PBE gives SbInSe2Te (R3m) (remark: doubtful: it includes the strain energy of another functional's geometry) a ΔE_f of -0.27 eV per atom.
PBEsol gives YAlO3 (yttrium orthoaluminate) (R3) (remark: doubtful: it includes the strain energy of another functional's geometry) a ΔE_f of -3.31 eV per atom. Experiment gives YAlO3 (perovskite, Pnma) a formation enthalpy of -1813.4 kJ/mol (298 K).
SevenNet-0 (machine-learned potential) predicts that LiGaSSe (I212121) has a ΔE_f of -0.97 eV per atom.
optB88-vdW gives MoSeTe (P3m1) (remark: doubtful: it includes the strain energy of another functional's geometry) a ΔE_f of -0.37 eV per atom.
r²SCAN gives RhSn (P6_3/mmc) a ΔE_f of -0.48 eV per atom.
WC predicts that wurtzite GaP (P63mc) has a ΔE_f of -0.39 eV per atom. Experiment gives GaP (F-43m) a formation enthalpy of -0.523 eV/atom.
r2SCAN+rVV10 gives WSnS4 (Pmn21) (remark: doubtful: it includes the strain energy of another functional's geometry) a ΔE_f of -0.54 eV per atom.
LDA predicts that MoReSe4 (P-6m2) (remark: doubtful: it includes the strain energy of another functional's geometry) has a ΔE_f of -0.42 eV per atom.
PBEsol predicts that K2BaGeO4 (I-4) has a ΔE_f of -2.04 eV per atom.
PBE gives 6H-silicon carbide (P6_3mc) (initial space group P63mc) (remark: doubtful: it includes the strain energy of another functional's geometry) a ΔE_f of -0.24 eV per atom. As measured, SiC (P63mc) has a formation enthalpy of -65.2 kJ/mol (6H, 298 K).
PET-OMat-S (machine-learned potential) predicts that Si2AlMo2N5 (R3m) has a ΔE_f of -0.49 eV per atom.
r²SCAN gives YGaO3 (R32) a ΔE_f of -2.82 eV per atom.
PET-OMAD-S (machine-learned potential) predicts that Ge4C (C2/m) has a ΔE_f of 0.34 eV per atom.
PBE+D3 gives MgCd3Se2Te2 (P3m1) (remark: doubtful: it includes the strain energy of another functional's geometry) a ΔE_f of -0.66 eV per atom.
LDA gives ZrCl (zirconium monochloride) (F-43m) a ΔE_f of -0.49 eV per atom. When ZrCl (R-3m) is measured, the formation enthalpy is -63 kcal/mol (single crystal, 298.15 K).
LDA predicts that 1T-TiTe2 (P-3m1) (remark: doubtful: it includes the strain energy of another functional's geometry) has a ΔE_f of -0.73 eV per atom. When TiTe2 (P-3m1) is measured, the formation enthalpy is -50.9 kcal/mol.